DFT-HSE06 predicts that Ba2SbVO6 (space group #123) has a net spin moment of 0.18 μB/atom.